First-principles data

[DFT-HSE06] interstitial O near the monoclinic HfO2(001)/amorphous SiO2 interface, interface 2, 5.2 Å into a-SiO2, charge +1: bonded to 1 O + 2 Si, charge -2: bonded to 2 Si (remark: one site in one model; the defect moves or rebonds away from this site; not converged with the cell's size; this method missed its lab check): effective correlation energy U (charge -1) = -1.09 eV
[DFT-r2SCAN] an O vacancy near the interface of Al2O3 on Si(001), 5.3 Å into the amorphous Al2O3 from interface 2, the lower (001) face of Si against Al2O3, at a site bonded to 3 Al (remark: one site in one model; includes a wider rearrangement of the stack; not converged with the cell's size; a lower structure may be missing; the same calculation in HSE06 missed its lab check): effective correlation energy U (charge +1) = -0.94 eV
[TASK] Hf_Si defect near the orthorhombic Hf0.5Zr0.5O2(100)/amorphous SiO2 interface, interface 2, depth 1.0 Å into a-SiO2, 5 oxygen neighbors (remark: one site in one model; involves a charge at which the stack's own anions bond to each other; the same calculation in HSE06 missed its lab check): effective correlation energy U (charge +1) = -0.63 eV
[TASK] O interstitial near the Ge(001) interface with Al2O3, 1.5 Å into the Ge from interface 2, the lower (001) face of Ge against Al2O3, bonded to 2 Ge at charge 0, bonded to 1 Al + 2 Ge at charge -2 (remark: one site in one model; not converged with the cell's size; the same calculation in HSE06 missed its lab check): effective correlation energy U (charge -1) = -0.73 eV
[DFT-r2SCAN] near-interfacial V_O in an amorphous La2O3/HfO2 bilayer, both layers amorphous, interface 2, depth 5.2 Å into a-HfO2, 3 hafnium neighbors (remark: one site in one model; includes a wider rearrangement of the stack; not converged with the cell's size; the same calculation in HSE06 missed its lab check): effective correlation energy U (charge 0) = 0.57 eV
[HISS] near-interface interstitial H atom in the Al2SiO5-on-GaN(0001) stack, 1.8 Å inside GaN from interface 1, where its (0001) Ga face meets Al2SiO5, bonds to 1 N in charge state +1 and to 1 Ga in charge state -1 (remark: one site in one model; the H stays a proton, with its electrons on the stack's own atoms; its depth differs with its charge; the same calculation in HSE06 missed its lab check): effective correlation energy U (charge 0) = -1.38 eV
[TASK] near-interface N_O in an a-HfO2/a-In3GaZn2O8 stack, interface 1, depth 6.4 Å into a-In3GaZn2O8, CN(Ga) = 1, CN(In) = 2, CN(Zn) = 1 (remark: one site in one model; includes a wider rearrangement of the stack; the same calculation in HSE06 missed its lab check): effective correlation energy U (charge +2) = 0.86 eV, effective correlation energy U (charge +1) = -1.40 eV, effective correlation energy U (charge 0) = 0.77 eV
[DFT-r2SCAN] oxygen interstitial (O_i) in the vicinity of the interface between HfO2/SiO2 and Si0.5Ge0.5(001) coherently strained to silicon, 0.1 Å into the amorphous SiO2 from interface 1, the upper (001) face of Si0.5Ge0.5, bound to 2 silicon atoms in charge 0 and 2 in charge -2 (remark: one site in one model; the defect moves or rebonds away from this site; not converged with the cell's size; the same calculation in HSE06 missed its lab check): effective correlation energy U (charge -1) = -0.38 eV
[TASK] interstitial-type O defect near the boundary of non-crystalline Al2O3 on non-crystalline InGa3Zn2O8, 0.8 Å into amorphous InGa3Zn2O8 from interface 1, bonded to 1 O + 1 Zn at charge +1 and to 1 Al + 1 Ga + 1 Zn at charge -2 (remark: one site in one model; includes a wider rearrangement of the stack; the defect moves or rebonds away from this site; its depth differs with its charge; the same calculation in HSE06 missed its lab check): effective correlation energy U (charge 0) = 0.80 eV
[HISS] interstitial In near the a-SiO2/a-InGaZnO4 interface (model 2), d = 0.6 Å from interface 1 into a-SiO2, bonding: 6 O (q = +3), 6 O (q = +1) (remark: one site in one model; includes a wider rearrangement of the stack; not converged with the cell's size; the same calculation in HSE06 missed its lab check): effective correlation energy U (charge +2) = -1.33 eV
[DFT-r2SCAN] extra oxygen atom in an interstitial position near the SiO2/SiC(11-20) boundary (4H polytype), 1.7 Å into the 4H-SiC from interface 2, bonded to 3 Si at charge +2, bonded to 1 C + 1 Si at charge -2 (remark: one site in one model; includes a wider rearrangement of the stack; the same calculation in HSE06 missed its lab check): effective correlation energy U (charge -1) = 0.03 eV
[HISS] interstitial H near the interface of Al2O3 on cation-terminated In0.5Ga0.5As(001), 4.4 Å into the amorphous Al2O3 from interface 1, the upper cation-terminated (001) face of In0.5Ga0.5As against Al2O3, bonded to 1 O at charge +1, bonded to 1 Al at charge -1 (remark: one site in one model; not converged with the cell's size; its depth differs with its charge; the same calculation in HSE06 missed its lab check): effective correlation energy U (charge 0) = -4.45 eV
[DFT-r2SCAN] a Si vacancy near the interface of SiO2 on Si(111), 1.5 Å into the Si from interface 2, at a site bonded to 4 Si (remark: one site in one model; a nearby site is lower; a lower state of another sort isn't counted; includes a wider rearrangement of the stack; the carrier is trapped on other atoms nearby; the same calculation in HSE06 missed its lab check): effective correlation energy U (charge -1) = 0.65 eV
[HISS] near-interfacial C_i defect in a SiO2/Si3N4 stack, 1.3 Å into the amorphous SiO2 from interface 2, bonded to 1 N + 1 O + 1 Si at charge +2, bonded to 1 O + 2 Si at charge -2 (remark: one site in one model; the defect moves or rebonds away from this site; its depth differs with its charge; the same calculation in HSE06 missed its lab check): effective correlation energy U (charge +1) = -0.98 eV, effective correlation energy U (charge 0) = 3.26 eV
[DFT-HSE06] interstitial H near the interface of Hf0.5Zr0.5O2/SiO2 on Si(001), amorphous SiO2 side, 0.7 Å from Si/SiO2 interface 1 at the upper Si(001) face, +1 charge state bonded to 2 Si, -1 state to 1 Si (remark: one site in one model; its rebonding leaves an atom further out short of a bond; not converged with the cell's size; its depth differs with its charge; this method missed its lab check): effective correlation energy U (charge 0) = -0.10 eV
[HISS] Ga substituting for Al near the interface of Al2O3 on GaN(0001), 4.8 Å into amorphous Al2O3 from interface 1 (Ga face, (0001), of GaN), site bonded to 4 O (remark: one site in one model; the same calculation in HSE06 missed its lab check): effective correlation energy U (charge -1) = -0.95 eV
[DFT-HSE06] interstitial O near the interface of Al2O3 on Al0.25Ga0.75N(0001), 3.8 Å into the amorphous Al2O3 from interface 1, the Ga face, (0001), of Al0.25Ga0.75N against Al2O3, bonded to 2 Al + 1 O at charge 0, bonded to 3 Al at charge -2 (remark: one site in one model; this method missed its lab check): effective correlation energy U (charge -1) = -0.34 eV
[DFT-r2SCAN] interstitial-type O defect near the boundary of non-crystalline Al2O3 on non-crystalline SiO2, inside the amorphous Al2O3 film, 2.7 Å off interface 1, 0 state bonded to 1 aluminum and 1 silicon, -2 state bonded to 3 aluminum (remark: one site in one model; includes a wider rearrangement of the stack; the defect moves or rebonds away from this site; not converged with the cell's size; its depth differs with its charge; the same calculation in HSE06 missed its lab check): effective correlation energy U (charge -1) = -1.21 eV
[DFT-r2SCAN] near-interface Hf_Al in an a-HfO2/a-Al2O3 stack, interface 1, depth 0.4 Å into a-Al2O3, 5 oxygen neighbors (remark: one site in one model; not converged with the cell's size; the same calculation in HSE06 missed its lab check): effective correlation energy U (charge 0) = 0.11 eV
[TASK] near-interface In_Hf in an a-HfO2/a-InGaZn4O7 stack, interface 2, depth 2.0 Å into a-HfO2, 8 oxygen neighbors (remark: one site in one model; includes a wider rearrangement of the stack; involves a charge at which the stack's own anions bond to each other; not converged with the cell's size; the same calculation in HSE06 missed its lab check): effective correlation energy U (charge 0) = 0.79 eV
[TASK] interstitial H near the interface of amorphous SiO2 on β-Ga2O3(010), 0.0 Å into the β-Ga2O3 from interface 2, bonded to 1 O at charge +1, bonded to 1 Ga at charge -1 (remark: one site in one model; the H stays a proton, with its electrons on the stack's own atoms; the same calculation in HSE06 missed its lab check): effective correlation energy U (charge 0) = -0.61 eV
[HISS] O vacancy near the a-Al2O3/ZnO(11-20) interface, interface 2, depth 5.3 Å into a-Al2O3, 3 aluminum neighbors (remark: one site in one model; a nearby site is lower; a lower state of another sort isn't counted; not converged with the cell's size; a lower structure may be missing; the same calculation in HSE06 missed its lab check): effective correlation energy U (charge +1) = -2.02 eV
[DD-PBE0] interstitial O in amorphous In-Ga oxide (In:Ga = 1:1), at a site where it rests at charge 0 as a peroxide ion, with O bonded to In at 2.26 Å, In at 2.31 Å, In at 2.41 Å, and O bonded to In at 2.16 Å, In at 2.30 Å (remark: a learned potential made the glass; not checked against measurements, and a related check on crystals missed; a single hole may be bound too weakly; one site in one model; a lower form of another sort isn't counted): effective correlation energy U = -0.99 eV
[HISS] H interstitial near the Si(001) interface with HfSiO4, 7.9 Å into the Si from interface 2, lower (001) face of Si against HfSiO4, bonded to 2 Si at charge +1 and to 1 Si at charge -1 (remark: one site in one model; the same calculation in HSE06 missed its lab check): effective correlation energy U (charge 0) = -0.07 eV
[DFT-r2SCAN] interstitial oxygen near the interface of SiO2 with Si0.5Ge0.5(001) pseudomorphically strained to Si, interface 2, 3.7 Å into a-SiO2, charge 0: bonded to 1 O + 1 Si, charge -2: bonded to 2 Si (remark: one site in one model; not converged with the cell's size; its depth differs with its charge; the same calculation in HSE06 missed its lab check): effective correlation energy U (charge -1) = 0.13 eV
[DFT-r2SCAN] V_O near the Si2N2O/Si(001) interface, interface 1, depth 1.9 Å into a-Si2N2O, 2 silicon neighbors (remark: one site in one model; the same calculation in HSE06 missed its lab check): effective correlation energy U (charge +1) = -2.37 eV
[TASK] an As vacancy near the interface of HfO2 on In-terminated InAs(001), 1.9 Å into the InAs from interface 1, the upper cation-terminated (001) face of InAs against HfO2, at a site bonded to 4 In (remark: one site in one model; not converged with the cell's size; the same calculation in HSE06 missed its lab check): effective correlation energy U (charge +2) = -0.26 eV, effective correlation energy U (charge +1) = 1.00 eV
[HISS] an O vacancy near the interface of amorphous Al2O3 on monolayer MoS2, 5.3 Å into the amorphous Al2O3 from interface 2, at a site bonded to 3 Al (remark: one site in one model; a nearby site is lower; a lower state of another sort isn't counted; not converged with the cell's size; a lower structure may be missing; the same calculation in HSE06 missed its lab check): effective correlation energy U (charge +1) = -1.31 eV
[TASK] V_O near the SiO2/Al0.25Ga0.75N interface on the polar faces of Al0.25Ga0.75N, 1.4 Å inside a-SiO2, from interface 1, the metal face (0001) of Al0.25Ga0.75N against SiO2, site with 1 Ga + 2 Si neighbours (remark: one site in one model; includes a wider rearrangement of the stack; the carrier is trapped on other atoms nearby; not converged with the cell's size; the same calculation in HSE06 missed its lab check): effective correlation energy U (charge +1) = 0.34 eV, effective correlation energy U (charge 0) = 0.61 eV
[DFT-HSE06] interstitial H near the interface of ZrO2/SiO2 on Si(001), 1.3 Å into the amorphous SiO2 from interface 1, the upper (001) face of Si against SiO2, bonded to 1 O at charge +1, bonded to 1 Si at charge -1 (remark: one site in one model; its rebonding leaves an atom further out short of a bond; not converged with the cell's size; its depth differs with its charge; this method missed its lab check): effective correlation energy U (charge 0) = 0.11 eV
[DFT-r2SCAN] single aluminum vacancy near the interface of fully strained Al0.25Ga0.75N on (0001)-oriented GaN, GaN (000-1) N-face against Al0.25Ga0.75N, interface 2, 6.1 Å into Al0.25Ga0.75N, site bonded to 4 N (remark: one site in one model; the same calculation in HSE06 missed its lab check): effective correlation energy U (charge -1) = 0.40 eV
[DFT-r2SCAN] a Ga vacancy near the interface of HfO2 on GaN(0001), 6.1 Å into the GaN from interface 1, the Ga face, (0001), of GaN against HfO2, at a site bonded to 4 N (remark: one site in one model; the same calculation in HSE06 missed its lab check): effective correlation energy U (charge -1) = 0.36 eV